Computed values

- ordered Cs2Na0.5Li0.5GaCl6 [R3m]: PBEsol calculated band gap E_g 3.15 eV